Computed values

Within Boltzmann equation in PET-OMat, on a structure that the potential relaxed and DFT didn't, SnV2O4F2 (space group C2/m) (temperature: 300) is found to have an isotropic average of the lattice thermal conductivity κl at 300 K from MLP-based BTE calculations of 12.46 W/m-K, a lattice thermal conductivity along the most conductive direction at 300 K from the Boltzmann transport equation with a machine-learned potential of 20.34 W/m-K, a lattice thermal conductivity along the least conductive direction at 300 K (BTE, machine-learned potential) of 7.17 W/m-K, a MLIP-based Boltzmann-transport lattice thermal conductivity anisotropy (highest/lowest direction) at 300 K of 2.84, a mean phonon thermal conductivity κph at 300 K for isotopically pure material (Boltzmann transport, machine-learned force field) of 12.56 W/m-K and a MLIP-BTE average phonon linewidth normalized by frequency at 300 K of 1.56 %. CaBeBCN (space group P4/mbm, No. 127) (temperature: 300) was studied in Boltzmann equation in PET-MAD, on a structure that the potential relaxed and DFT didn't, where its isotropic average of the lattice thermal conductivity κl at 300 K from MLP-based BTE calculations equals 17.13 W/m-K, its lattice thermal conductivity along the most conductive direction at 300 K from the Boltzmann transport equation with a machine-learned potential equals 22.90 W/m-K, its lattice thermal conductivity along the least conductive direction at 300 K (BTE, machine-learned potential) equals 5.59 W/m-K, its MLIP-based Boltzmann-transport lattice thermal conductivity anisotropy (highest/lowest direction) at 300 K equals 4.10, its mean phonon thermal conductivity κph at 300 K for isotopically pure material (Boltzmann transport, machine-learned force field) equals 18.37 W/m-K and its wave-like tunneling fraction of κL at 300 K from the Boltzmann transport equation with a machine learning potential equals 2.69 %. Within Boltzmann equation in PET-MAD, on a structure that the potential relaxed and DFT didn't, NaCuO2 (space group Cmcm, No. 63) (temperature: 300) is found to have an isotropic average of the lattice thermal conductivity κl at 300 K from MLP-based BTE calculations of 13.02 W/m-K, a lattice thermal conductivity along the most conductive direction at 300 K from the Boltzmann transport equation with a machine-learned potential of 30.06 W/m-K, a lattice thermal conductivity along the least conductive direction at 300 K (BTE, machine-learned potential) of 3.59 W/m-K, a MLIP-based Boltzmann-transport lattice thermal conductivity anisotropy (highest/lowest direction) at 300 K of 8.37, a mean phonon thermal conductivity κph at 300 K for isotopically pure material (Boltzmann transport, machine-learned force field) of 13.11 W/m-K and a MLIP-BTE average phonon linewidth normalized by frequency at 300 K of 2.50 %. Within Boltzmann equation in PET-MAD, on a structure that the potential relaxed and DFT didn't, Tl2Ba2La2Mg11F34 (space group P-1, No. 2) (temperature: 300) is found to have an isotropic average of the lattice thermal conductivity κl at 300 K from MLP-based BTE calculations of 1.09 W/m-K, a lattice thermal conductivity along the most conductive direction at 300 K from the Boltzmann transport equation with a machine-learned potential of 1.20 W/m-K, a lattice thermal conductivity along the least conductive direction at 300 K (BTE, machine-learned potential) of 0.97 W/m-K, a MLIP-based Boltzmann-transport lattice thermal conductivity anisotropy (highest/lowest direction) at 300 K of 1.24, a mean phonon thermal conductivity κph at 300 K for isotopically pure material (Boltzmann transport, machine-learned force field) of 1.09 W/m-K and a MLIP-BTE average phonon linewidth normalized by frequency at 300 K of 4.58 %. Within Boltzmann equation in PET-OMat, on a structure that the potential relaxed and DFT didn't, Cu6ThO8 (space group Fm-3m, No. 225) (temperature: 300, grain: 50) is found to have an isotropic average of the lattice thermal conductivity κl at 300 K from MLP-based BTE calculations of 9.50 W/m-K, a lattice thermal conductivity along the most conductive direction at 300 K from the Boltzmann transport equation with a machine-learned potential of 9.50 W/m-K, a lattice thermal conductivity along the least conductive direction at 300 K (BTE, machine-learned potential) of 9.50 W/m-K, a MLIP-based Boltzmann-transport lattice thermal conductivity anisotropy (highest/lowest direction) at 300 K of 1.00, a mean phonon thermal conductivity κph at 300 K for isotopically pure material (Boltzmann transport, machine-learned force field) of 9.57 W/m-K and a MLIP-BTE average phonon linewidth normalized by frequency at 300 K of 2.24 %. Ca2Pt3O8 (space group R-3m) (temperature: 300) was studied in Boltzmann equation in PET-MAD, on a structure that the potential relaxed and DFT didn't, where its isotropic average of the lattice thermal conductivity κl at 300 K from MLP-based BTE calculations equals 22.64 W/m-K, its lattice thermal conductivity along the most conductive direction at 300 K from the Boltzmann transport equation with a machine-learned potential equals 26.85 W/m-K, its lattice thermal conductivity along the least conductive direction at 300 K (BTE, machine-learned potential) equals 14.20 W/m-K, its MLIP-based Boltzmann-transport lattice thermal conductivity anisotropy (highest/lowest direction) at 300 K equals 1.89, its mean phonon thermal conductivity κph at 300 K for isotopically pure material (Boltzmann transport, machine-learned force field) equals 22.87 W/m-K and its MLIP-BTE average phonon linewidth normalized by frequency at 300 K equals 0.75 %. Ba2ZnWO6 (space group Fm-3m, No. 225) (temperature: 300) was studied in Boltzmann equation in PET-MAD, on a structure that the potential relaxed and DFT didn't, where its isotropic average of the lattice thermal conductivity κl at 300 K from MLP-based BTE calculations equals 4.66 W/m-K, its lattice thermal conductivity along the most conductive direction at 300 K from the Boltzmann transport equation with a machine-learned potential equals 4.66 W/m-K, its lattice thermal conductivity along the least conductive direction at 300 K (BTE, machine-learned potential) equals 4.66 W/m-K, its MLIP-based Boltzmann-transport lattice thermal conductivity anisotropy (highest/lowest direction) at 300 K equals 1.00, its mean phonon thermal conductivity κph at 300 K for isotopically pure material (Boltzmann transport, machine-learned force field) equals 4.70 W/m-K and its MLIP-BTE average phonon linewidth normalized by frequency at 300 K equals 2.28 %. Ba5In2Se8 (space group Cmcm, No. 63) (temperature: 300) was studied in Boltzmann equation in PET-MAD, on a structure that the potential relaxed and DFT didn't, where its isotropic average of the lattice thermal conductivity κl at 300 K from MLP-based BTE calculations equals 0.81 W/m-K, its lattice thermal conductivity along the most conductive direction at 300 K from the Boltzmann transport equation with a machine-learned potential equals 1.06 W/m-K, its lattice thermal conductivity along the least conductive direction at 300 K (BTE, machine-learned potential) equals 0.60 W/m-K, its MLIP-based Boltzmann-transport lattice thermal conductivity anisotropy (highest/lowest direction) at 300 K equals 1.78, its mean phonon thermal conductivity κph at 300 K for isotopically pure material (Boltzmann transport, machine-learned force field) equals 0.82 W/m-K and its MLIP-BTE average phonon linewidth normalized by frequency at 300 K equals 2.68 %. Within Boltzmann equation in PET-MAD, on a structure that the potential relaxed and DFT didn't, Y2RhIrTe2 (space group I-42d, No. 122) (temperature: 300) is found to have an isotropic average of the lattice thermal conductivity κl at 300 K from MLP-based BTE calculations of 2.55 W/m-K, a lattice thermal conductivity along the most conductive direction at 300 K from the Boltzmann transport equation with a machine-learned potential of 2.60 W/m-K, a lattice thermal conductivity along the least conductive direction at 300 K (BTE, machine-learned potential) of 2.46 W/m-K, a MLIP-based Boltzmann-transport lattice thermal conductivity anisotropy (highest/lowest direction) at 300 K of 1.06, a mean phonon thermal conductivity κph at 300 K for isotopically pure material (Boltzmann transport, machine-learned force field) of 2.56 W/m-K and a MLIP-BTE average phonon linewidth normalized by frequency at 300 K of 1.63 %. Mg2SnAs2Se (space group I-4m2) (temperature: 300) was studied in Boltzmann equation in PET-MAD, on a structure that the potential relaxed and DFT didn't, where its isotropic average of the lattice thermal conductivity κl at 300 K from MLP-based BTE calculations equals 15.05 W/m-K, its lattice thermal conductivity along the most conductive direction at 300 K from the Boltzmann transport equation with a machine-learned potential equals 17.88 W/m-K, its lattice thermal conductivity along the least conductive direction at 300 K (BTE, machine-learned potential) equals 9.38 W/m-K, its MLIP-based Boltzmann-transport lattice thermal conductivity anisotropy (highest/lowest direction) at 300 K equals 1.91, its mean phonon thermal conductivity κph at 300 K for isotopically pure material (Boltzmann transport, machine-learned force field) equals 15.77 W/m-K and its MLIP-BTE average phonon linewidth normalized by frequency at 300 K equals 0.61 %. Within Boltzmann equation in PET-MAD, on a structure that the potential relaxed and DFT didn't, YNb3O6 (space group P-62m, No. 189) (temperature: 300) is found to have an isotropic average of the lattice thermal conductivity κl at 300 K from MLP-based BTE calculations of 29.84 W/m-K, a lattice thermal conductivity along the most conductive direction at 300 K from the Boltzmann transport equation with a machine-learned potential of 36.36 W/m-K, a lattice thermal conductivity along the least conductive direction at 300 K (BTE, machine-learned potential) of 16.81 W/m-K, a MLIP-based Boltzmann-transport lattice thermal conductivity anisotropy (highest/lowest direction) at 300 K of 2.16, a mean phonon thermal conductivity κph at 300 K for isotopically pure material (Boltzmann transport, machine-learned force field) of 29.88 W/m-K and a MLIP-BTE average phonon linewidth normalized by frequency at 300 K of 0.43 %. Within Boltzmann equation in PET-MAD, on a structure that the potential relaxed and DFT didn't, TlPbCuSiO4 (space group P-1) (temperature: 300) is found to have an isotropic average of the lattice thermal conductivity κl at 300 K from MLP-based BTE calculations of 0.54 W/m-K, a lattice thermal conductivity along the most conductive direction at 300 K from the Boltzmann transport equation with a machine-learned potential of 0.70 W/m-K, a lattice thermal conductivity along the least conductive direction at 300 K (BTE, machine-learned potential) of 0.38 W/m-K, a MLIP-based Boltzmann-transport lattice thermal conductivity anisotropy (highest/lowest direction) at 300 K of 1.81, a mean phonon thermal conductivity κph at 300 K for isotopically pure material (Boltzmann transport, machine-learned force field) of 0.55 W/m-K and a MLIP-BTE average phonon linewidth normalized by frequency at 300 K of 5.54 %. Within Boltzmann equation in PET-MAD, on a structure that the potential relaxed and DFT didn't, Ag3GeSi4P7 (space group R3m, No. 160) (temperature: 300) is found to have an isotropic average of the lattice thermal conductivity κl at 300 K from MLP-based BTE calculations of 2.71 W/m-K, a lattice thermal conductivity along the most conductive direction at 300 K from the Boltzmann transport equation with a machine-learned potential of 2.89 W/m-K, a lattice thermal conductivity along the least conductive direction at 300 K (BTE, machine-learned potential) of 2.63 W/m-K, a MLIP-based Boltzmann-transport lattice thermal conductivity anisotropy (highest/lowest direction) at 300 K of 1.10, a mean phonon thermal conductivity κph at 300 K for isotopically pure material (Boltzmann transport, machine-learned force field) of 2.74 W/m-K and a MLIP-BTE average phonon linewidth normalized by frequency at 300 K of 1.82 %. Within Boltzmann equation in PET-MAD, on a structure that the potential relaxed and DFT didn't, AlAcO3 (space group Pm-3m, No. 221) (temperature: 300) is found to have an isotropic average of the lattice thermal conductivity κl at 300 K from MLP-based BTE calculations of 16.53 W/m-K, a lattice thermal conductivity along the most conductive direction at 300 K from the Boltzmann transport equation with a machine-learned potential of 16.53 W/m-K, a lattice thermal conductivity along the least conductive direction at 300 K (BTE, machine-learned potential) of 16.53 W/m-K, a MLIP-based Boltzmann-transport lattice thermal conductivity anisotropy (highest/lowest direction) at 300 K of 1.00, a mean phonon thermal conductivity κph at 300 K for isotopically pure material (Boltzmann transport, machine-learned force field) of 16.55 W/m-K and a MLIP-BTE average phonon linewidth normalized by frequency at 300 K of 1.56 %. ordered TlIn1.5Ga1.5Te7 (space group I-4, No. 82) (temperature: 300) was studied in Boltzmann equation in PET-MAD, on a structure that the potential relaxed and DFT didn't, where its isotropic average of the lattice thermal conductivity κl at 300 K from MLP-based BTE calculations equals 0.33 W/m-K, its lattice thermal conductivity along the most conductive direction at 300 K from the Boltzmann transport equation with a machine-learned potential equals 0.40 W/m-K, its lattice thermal conductivity along the least conductive direction at 300 K (BTE, machine-learned potential) equals 0.29 W/m-K, its MLIP-based Boltzmann-transport lattice thermal conductivity anisotropy (highest/lowest direction) at 300 K equals 1.37, its mean phonon thermal conductivity κph at 300 K for isotopically pure material (Boltzmann transport, machine-learned force field) equals 0.33 W/m-K and its MLIP-BTE average phonon linewidth normalized by frequency at 300 K equals 4.24 %. NiCr2O7 (space group P2_1, No. 4) (temperature: 300) was studied in Boltzmann equation in PET-OMat, on a structure that the potential relaxed and DFT didn't (remark: without scattering by spins), where its isotropic average of the lattice thermal conductivity κl at 300 K from MLP-based BTE calculations equals 1.16 W/m-K, its lattice thermal conductivity along the most conductive direction at 300 K from the Boltzmann transport equation with a machine-learned potential equals 1.48 W/m-K, its lattice thermal conductivity along the least conductive direction at 300 K (BTE, machine-learned potential) equals 0.98 W/m-K, its MLIP-based Boltzmann-transport lattice thermal conductivity anisotropy (highest/lowest direction) at 300 K equals 1.50, its mean phonon thermal conductivity κph at 300 K for isotopically pure material (Boltzmann transport, machine-learned force field) equals 1.16 W/m-K and its a-axis lattice thermal conductivity at 300 K (BTE, machine-learned potential) equals 1.35 W/m-K. Sn3As3P (space group I213) (temperature: 300) was studied in Boltzmann equation in PET-MAD, on a structure that the potential relaxed and DFT didn't, where its isotropic average of the lattice thermal conductivity κl at 300 K from MLP-based BTE calculations equals 7.24 W/m-K, its lattice thermal conductivity along the most conductive direction at 300 K from the Boltzmann transport equation with a machine-learned potential equals 7.24 W/m-K, its lattice thermal conductivity along the least conductive direction at 300 K (BTE, machine-learned potential) equals 7.24 W/m-K, its MLIP-based Boltzmann-transport lattice thermal conductivity anisotropy (highest/lowest direction) at 300 K equals 1.00, its mean phonon thermal conductivity κph at 300 K for isotopically pure material (Boltzmann transport, machine-learned force field) equals 7.46 W/m-K and its MLIP-BTE average phonon linewidth normalized by frequency at 300 K equals 0.50 %. Within Boltzmann equation in PET-MAD, on a structure that the potential relaxed and DFT didn't, LaBe2SbO6 (space group R-3, No. 148) (temperature: 300, grain: 20) is found to have an isotropic average of the lattice thermal conductivity κl at 300 K from MLP-based BTE calculations of 7.59 W/m-K, a lattice thermal conductivity along the most conductive direction at 300 K from the Boltzmann transport equation with a machine-learned potential of 8.07 W/m-K, a lattice thermal conductivity along the least conductive direction at 300 K (BTE, machine-learned potential) of 6.63 W/m-K, a MLIP-based Boltzmann-transport lattice thermal conductivity anisotropy (highest/lowest direction) at 300 K of 1.22, a mean phonon thermal conductivity κph at 300 K for isotopically pure material (Boltzmann transport, machine-learned force field) of 7.60 W/m-K and a MLIP-BTE average phonon linewidth normalized by frequency at 300 K of 1.44 %. Within Boltzmann equation in PET-MAD, on a structure that the potential relaxed and DFT didn't, AgLa2AuTe4 (space group P2_1, No. 4) (temperature: 300) is found to have an isotropic average of the lattice thermal conductivity κl at 300 K from MLP-based BTE calculations of 0.44 W/m-K, a lattice thermal conductivity along the most conductive direction at 300 K from the Boltzmann transport equation with a machine-learned potential of 0.54 W/m-K, a lattice thermal conductivity along the least conductive direction at 300 K (BTE, machine-learned potential) of 0.37 W/m-K, a MLIP-based Boltzmann-transport lattice thermal conductivity anisotropy (highest/lowest direction) at 300 K of 1.46, a mean phonon thermal conductivity κph at 300 K for isotopically pure material (Boltzmann transport, machine-learned force field) of 0.44 W/m-K and a MLIP-BTE average phonon linewidth normalized by frequency at 300 K of 6.27 %. Within Boltzmann equation in PET-OMat, on a structure that the potential relaxed and DFT didn't, ordered K0.5Na0.5NiO2 (space group P1, No. 1) (temperature: 300) is found to have an isotropic average of the lattice thermal conductivity κl at 300 K from MLP-based BTE calculations of 1.77 W/m-K, a lattice thermal conductivity along the most conductive direction at 300 K from the Boltzmann transport equation with a machine-learned potential of 3.67 W/m-K, a lattice thermal conductivity along the least conductive direction at 300 K (BTE, machine-learned potential) of 0.51 W/m-K, a MLIP-based Boltzmann-transport lattice thermal conductivity anisotropy (highest/lowest direction) at 300 K of 7.24, a mean phonon thermal conductivity κph at 300 K for isotopically pure material (Boltzmann transport, machine-learned force field) of 1.78 W/m-K and a MLIP-BTE average phonon linewidth normalized by frequency at 300 K of 3.90 %. ordered Ga0.5Al0.5As (space group R3m, No. 160) (temperature: 300) was studied in Boltzmann equation in PET-MAD, on a structure that the potential relaxed and DFT didn't, where its isotropic average of the lattice thermal conductivity κl at 300 K from MLP-based BTE calculations equals 40.15 W/m-K, its lattice thermal conductivity along the most conductive direction at 300 K from the Boltzmann transport equation with a machine-learned potential equals 42.65 W/m-K, its lattice thermal conductivity along the least conductive direction at 300 K (BTE, machine-learned potential) equals 35.16 W/m-K, its MLIP-based Boltzmann-transport lattice thermal conductivity anisotropy (highest/lowest direction) at 300 K equals 1.21, its mean phonon thermal conductivity κph at 300 K for isotopically pure material (Boltzmann transport, machine-learned force field) equals 40.86 W/m-K and its MLIP-BTE average phonon linewidth normalized by frequency at 300 K equals 0.36 %. As measured, Ga0.5Al0.5As (alloy, F-43m) has a thermal conductivity of 11 W/(m K) (alloy). Fe6Ga13Al5 (space group P2_1, No. 4) (temperature: 300) was studied in Boltzmann equation in PET-MAD, on a structure that the potential relaxed and DFT didn't, where its isotropic average of the lattice thermal conductivity κl at 300 K from MLP-based BTE calculations equals 3.23 W/m-K, its mean phonon thermal conductivity κph at 300 K for isotopically pure material (Boltzmann transport, machine-learned force field) equals 3.25 W/m-K, its MLIP-BTE average phonon linewidth normalized by frequency at 300 K equals 1.36 %, its wave-like tunneling fraction of κL at 300 K from the Boltzmann transport equation with a machine learning potential equals 12.11 %, its four-phonon scattering rate normalized to the total rate for heat-carrying phonons at 300 K (BTE with MLP force constants) equals 4.0 % and its thermal-conductivity-weighted median phonon mean free path at 300 K from the BTE with a machine-learning interatomic potential equals 47.2 nm. Within Boltzmann equation in PET-MAD, on a structure that the potential relaxed and DFT didn't, SiPS (space group Pnma) (temperature: 300) is found to have an isotropic average of the lattice thermal conductivity κl at 300 K from MLP-based BTE calculations of 17.27 W/m-K, a lattice thermal conductivity along the most conductive direction at 300 K from the Boltzmann transport equation with a machine-learned potential of 37.99 W/m-K, a lattice thermal conductivity along the least conductive direction at 300 K (BTE, machine-learned potential) of 4.84 W/m-K, a MLIP-based Boltzmann-transport lattice thermal conductivity anisotropy (highest/lowest direction) at 300 K of 7.85, a mean phonon thermal conductivity κph at 300 K for isotopically pure material (Boltzmann transport, machine-learned force field) of 17.58 W/m-K and a MLIP-BTE average phonon linewidth normalized by frequency at 300 K of 0.55 %. HfO2 (space group Pbcn, No. 60) (temperature: 300, grain: 20) was studied in Boltzmann equation in PET-MAD, on a structure that the potential relaxed and DFT didn't, where its isotropic average of the lattice thermal conductivity κl at 300 K from MLP-based BTE calculations equals 10.62 W/m-K, its lattice thermal conductivity along the most conductive direction at 300 K from the Boltzmann transport equation with a machine-learned potential equals 11.06 W/m-K, its lattice thermal conductivity along the least conductive direction at 300 K (BTE, machine-learned potential) equals 10.02 W/m-K, its MLIP-based Boltzmann-transport lattice thermal conductivity anisotropy (highest/lowest direction) at 300 K equals 1.10, its mean phonon thermal conductivity κph at 300 K for isotopically pure material (Boltzmann transport, machine-learned force field) equals 10.67 W/m-K and its MLIP-BTE average phonon linewidth normalized by frequency at 300 K equals 1.40 %. Measurements on HfO2 (monoclinic, P21/c) find a thermal conductivity of 1.67 W/(m K) (311 K). Within Boltzmann equation in PET-MAD, on a structure that the potential relaxed and DFT didn't, VCoSn (space group F-43m) (temperature: 300) is found to have an isotropic average of the lattice thermal conductivity κl at 300 K from MLP-based BTE calculations of 16.86 W/m-K, a lattice thermal conductivity along the most conductive direction at 300 K from the Boltzmann transport equation with a machine-learned potential of 16.86 W/m-K, a lattice thermal conductivity along the least conductive direction at 300 K (BTE, machine-learned potential) of 16.86 W/m-K, a MLIP-based Boltzmann-transport lattice thermal conductivity anisotropy (highest/lowest direction) at 300 K of 1.00, a mean phonon thermal conductivity κph at 300 K for isotopically pure material (Boltzmann transport, machine-learned force field) of 17.29 W/m-K and a MLIP-BTE average phonon linewidth normalized by frequency at 300 K of 0.75 %. CuHg3O4 (space group C2/c) (temperature: 300) was studied in Boltzmann equation in PET-OMat, on a structure that the potential relaxed and DFT didn't, where its isotropic average of the lattice thermal conductivity κl at 300 K from MLP-based BTE calculations equals 1.22 W/m-K, its lattice thermal conductivity along the most conductive direction at 300 K from the Boltzmann transport equation with a machine-learned potential equals 1.44 W/m-K, its lattice thermal conductivity along the least conductive direction at 300 K (BTE, machine-learned potential) equals 1.07 W/m-K, its MLIP-based Boltzmann-transport lattice thermal conductivity anisotropy (highest/lowest direction) at 300 K equals 1.34, its mean phonon thermal conductivity κph at 300 K for isotopically pure material (Boltzmann transport, machine-learned force field) equals 1.22 W/m-K and its MLIP-BTE average phonon linewidth normalized by frequency at 300 K equals 6.00 %. KV4O9 (space group P4/n) (temperature: 300) was studied in Boltzmann equation in PET-OMat, on a structure that the potential relaxed and DFT didn't, where its isotropic average of the lattice thermal conductivity κl at 300 K from MLP-based BTE calculations equals 1.62 W/m-K, its lattice thermal conductivity along the most conductive direction at 300 K from the Boltzmann transport equation with a machine-learned potential equals 2.19 W/m-K, its lattice thermal conductivity along the least conductive direction at 300 K (BTE, machine-learned potential) equals 0.49 W/m-K, its MLIP-based Boltzmann-transport lattice thermal conductivity anisotropy (highest/lowest direction) at 300 K equals 4.47, its mean phonon thermal conductivity κph at 300 K for isotopically pure material (Boltzmann transport, machine-learned force field) equals 1.63 W/m-K and its MLIP-BTE average phonon linewidth normalized by frequency at 300 K equals 3.29 %. SrCu2O2 (space group I4_1/amd, No. 141) (temperature: 300) was studied in Boltzmann equation in PET-MAD, on a structure that the potential relaxed and DFT didn't, where its isotropic average of the lattice thermal conductivity κl at 300 K from MLP-based BTE calculations equals 2.30 W/m-K, its lattice thermal conductivity along the most conductive direction at 300 K from the Boltzmann transport equation with a machine-learned potential equals 2.45 W/m-K, its lattice thermal conductivity along the least conductive direction at 300 K (BTE, machine-learned potential) equals 2.23 W/m-K, its MLIP-based Boltzmann-transport lattice thermal conductivity anisotropy (highest/lowest direction) at 300 K equals 1.10, its mean phonon thermal conductivity κph at 300 K for isotopically pure material (Boltzmann transport, machine-learned force field) equals 2.31 W/m-K and its MLIP-BTE average phonon linewidth normalized by frequency at 300 K equals 6.34 %. Within Boltzmann equation in PET-MAD, on a structure that the potential relaxed and DFT didn't, CsHgScTe3 (space group Cmcm, No. 63) (temperature: 300) is found to have an isotropic average of the lattice thermal conductivity κl at 300 K from MLP-based BTE calculations of 0.63 W/m-K, a lattice thermal conductivity along the most conductive direction at 300 K from the Boltzmann transport equation with a machine-learned potential of 0.96 W/m-K, a lattice thermal conductivity along the least conductive direction at 300 K (BTE, machine-learned potential) of 0.25 W/m-K, a MLIP-based Boltzmann-transport lattice thermal conductivity anisotropy (highest/lowest direction) at 300 K of 3.88, a mean phonon thermal conductivity κph at 300 K for isotopically pure material (Boltzmann transport, machine-learned force field) of 0.64 W/m-K and a MLIP-BTE average phonon linewidth normalized by frequency at 300 K of 5.92 %. Within Boltzmann equation in PET-MAD, on a structure that the potential relaxed and DFT didn't, CsRbCuAuO2 (space group P4/mmm, No. 123) (temperature: 300) is found to have an isotropic average of the lattice thermal conductivity κl at 300 K from MLP-based BTE calculations of 0.71 W/m-K, a lattice thermal conductivity along the most conductive direction at 300 K from the Boltzmann transport equation with a machine-learned potential of 0.82 W/m-K, a lattice thermal conductivity along the least conductive direction at 300 K (BTE, machine-learned potential) of 0.65 W/m-K, a MLIP-based Boltzmann-transport lattice thermal conductivity anisotropy (highest/lowest direction) at 300 K of 1.26, a mean phonon thermal conductivity κph at 300 K for isotopically pure material (Boltzmann transport, machine-learned force field) of 0.71 W/m-K and a MLIP-BTE average phonon linewidth normalized by frequency at 300 K of 4.70 %. Ge2VO6 (space group P42/mnm) (temperature: 300) was studied in Boltzmann equation in PET-OMat, on a structure that the potential relaxed and DFT didn't, where its isotropic average of the lattice thermal conductivity κl at 300 K from MLP-based BTE calculations equals 21.35 W/m-K, its lattice thermal conductivity along the most conductive direction at 300 K from the Boltzmann transport equation with a machine-learned potential equals 24.27 W/m-K, its lattice thermal conductivity along the least conductive direction at 300 K (BTE, machine-learned potential) equals 19.89 W/m-K, its MLIP-based Boltzmann-transport lattice thermal conductivity anisotropy (highest/lowest direction) at 300 K equals 1.22, its mean phonon thermal conductivity κph at 300 K for isotopically pure material (Boltzmann transport, machine-learned force field) equals 21.99 W/m-K and its MLIP-BTE average phonon linewidth normalized by frequency at 300 K equals 1.27 %. AgInSi2Sb4 (space group I-42m, No. 121) (temperature: 300) was studied in Boltzmann equation in PET-MAD, on a structure that the potential relaxed and DFT didn't, where its isotropic average of the lattice thermal conductivity κl at 300 K from MLP-based BTE calculations equals 3.45 W/m-K, its lattice thermal conductivity along the most conductive direction at 300 K from the Boltzmann transport equation with a machine-learned potential equals 3.77 W/m-K, its lattice thermal conductivity along the least conductive direction at 300 K (BTE, machine-learned potential) equals 2.83 W/m-K, its MLIP-based Boltzmann-transport lattice thermal conductivity anisotropy (highest/lowest direction) at 300 K equals 1.33, its mean phonon thermal conductivity κph at 300 K for isotopically pure material (Boltzmann transport, machine-learned force field) equals 3.50 W/m-K and its MLIP-BTE average phonon linewidth normalized by frequency at 300 K equals 1.41 %.